Computed values

At the r2SCAN+rVV10 level, AgAl₄ (P6₃/mmc, hexagonal) shows a volume of 16.1 A^3/atom.
At the r2SCAN+rVV10 level, potassium tin tribromide (KSnBr₃) (R3c, rhombohedral) (remark: without LO-TO splitting) shows a top zone-centre optical mode of 169 cm⁻¹.
According to r²SCAN, PbTiF6 (R-3) has a magnetic moment per atom of 0.00 μB per atom.
According to r2SCAN+rVV10, GaHfS4Cl (Pmmn) has a closest approach in energy of the next band to the lowest conduction band in the vicinity of the CBM of 0.14 eV, a smallest energy separation to the next band among states near the valence band maximum of 0.08 eV and an average in-plane m_e* of 0.36 m_e.
At the r²SCAN level, jadeite-type NaAlGe₂O₆ shows a magnetic moment per atom of 0.00 μB per atom.
At the r2SCAN+rVV10 level, AgYOS (P4/nmm) shows a formation enthalpy of -2.21 eV atom⁻¹.
According to r²SCAN, KTlC₄ (P3̄m1, trigonal) has a width of the spectral range with hyperbolic behavior of 0.50 eV, a C* (CIE L*C*h) of 13, a color coordinate L* of 71, a redness (a*) of -13, a b* value of 2 and a lowest plasma energy ħω_p over all polarisations of 0.30 eV.
According to r²SCAN, Lu₆YOs₃ (P4/mmm, tetragonal) has a formation enthalpy of -0.29 eV atom⁻¹.
At the HSE level, Ag₃BiO₃ (I4₁, tetragonal) shows a theoretical E_g of 2.62 eV.
At the r²SCAN level, Al₃Ge₅Si₂As₂ (P3m1, trigonal) shows a formation enthalpy of -0.16 eV atom⁻¹.
According to r²SCAN, LiAl₄B₃ (P3̄m1, trigonal) has a volume of 12.2 A^3/atom.
At the GGA-PBEsol level, NiPdZn₂ (P4/mmm, tetragonal) shows a lowest principal resistivity ρ_min at 300 K (phonon scattering only) of 2.63 micro-ohm cm, a resistivity anisotropy ρ_max/ρ_min of 2.02, an electron-phonon resistivity at 77 K in the Ziman approximation of 0.68 micro-ohm cm, a phonon-limited (1/ρ)(dρ/dT) at T = 300 K of 0.36 % per K, a Drude scattering time τ at 300 K of 28.6 fs and a PBEsol plasma energy of 6.57 eV.
According to Boltzmann equation in PET-MAD, on a structure that the potential relaxed and DFT didn't, LiYZnN₂ (P3m1, trigonal) (temperature: 300) has an off-diagonal share of the lattice thermal conductivity at 300 K in an MLIP-based BTE calculation of 2 %, a τ_4ph⁻¹/τ_tot⁻¹ for heat-carrying phonons at T = 300 K (machine-learned potential, Boltzmann equation) of 7 % and a κ-weighted median phonon MFP (MLIP, BTE, 300 K) of 42.4 nm.
At the r²SCAN level, Li₃YF₆ (R3, rhombohedral) shows a volume of 10.8 A^3/atom.
According to r²SCAN, K₃NaS₃Cl₂ (Pmn2₁, orthorhombic) has a r2SCAN-calculated ε_inf of 3.00.
At the r²SCAN level, Li₃RhPd₂ (P6̄m2, hexagonal) shows a mass density of 6.89 g/cc, a decomposition energy ΔE_d (compound minus competing phases) of 9 meV atom⁻¹ and a density of states at the Fermi level of 0.46 per eV per atom.